Simulation summary

At the EAM (force field) level, WNi2Al (Fm-3m) (remark: without LO-TO splitting) shows a highest zone-center phonon frequency of 284 cm⁻¹.

At the PBEsol level, MgZnSSe (#160) shows a volume of 22.5 Å³ per atom.